Relaxed structures from a DFT study of a free-standing 0.17 nm thick (010) film of PdSi (Pnma); 1 atomic layer

They can include metastable forms, forms that only their symmetry keeps from distorting, and reference structures, such as a clean host or a free molecule. Many lattices were held, and may come from another functional.

A film (2 Pd and 2 Si atoms), relaxed in PBEsol:
4
Lattice="5.5894 0 0 0 6.1375 0 0 0 15" pbc="T T F"
Si 0.755 3.249 7.5
Pd 3.04 3.776 7.5
Pd 0.245 5.43 7.5
Si 3.55 5.957 7.5

A film (2 Pd and 2 Si atoms), relaxed in r2SCAN:
4
Lattice="5.5894 0 0 0 6.1375 0 0 0 15" pbc="T T F"
Si 0.755 3.254 7.5
Pd 3.04 3.77 7.5
Pd 0.245 5.436 7.5
Si 3.55 5.952 7.5
